First-principles data

spinel MgGa2O4 (space group Fd-3m), -1% biaxial strain in the (001) plane by PBE => effective mass of electrons 0.28 m_e